DFT results

GaAs in F-43m, in uniaxial strain normal to (110), lateral lattice held | r2SCAN meta-GGA | deformation energy ΔE at 18% strain in tension 225.6 meV per atom | deformation energy ΔE at 21% strain in tension 287.0 meV per atom | deformation energy ΔE at 24% strain in tension 349.8 meV per atom | deformation energy ΔE at 27% strain in tension 413.1 meV per atom | deformation energy ΔE at 30% strain in tension 475.2 meV per atom
β-Si3N4(0001) with 6.0 NH2 and 6.0 NH per nm², reaction N-H* + SiH3(NSi2H6) → N-SiH2(NSi2H6)* + H2 (first ligand exchange), 1.50 nm² cell | transition-state theory on ωB97M-V//r2SCAN+rVV10 (remark: r2SCAN+rVV10 missed its lab check on barriers) | log10(rate/s⁻¹) per free site from the gas at 1 Torr, 100 °C -12.5 | log10(rate/s⁻¹) per free site from the gas at 1 Torr, 200 °C -10.1 | log10(rate/s⁻¹) per free site from the gas at 1 Torr, 300 °C -8.6 | log10(rate/s⁻¹) per free site from the gas at 1 Torr, 400 °C -7.4 | log10[k(100 °C)/s⁻¹], starting from the adsorbed state -7.0 | log10[k(200 °C)/s⁻¹], starting from the adsorbed state -3.3